First-principles data

Within r2SCAN, YMn3AlB [Amm2] is found to have a bulk modulus of 94 GPa.